First-principles data

TiTaMn, film, in (110) orientation,, about 11 Å thick, with Fe for the outermost Mn; HSE; mean density of states in a window of roughly ±0.2 eV centred on EF 0.485 states/eV per atom
Mg3La3PdAu2 (space group P-62m); HISS; mean density of states in a window of roughly ±0.2 eV centred on EF 0.728 states/eV per atom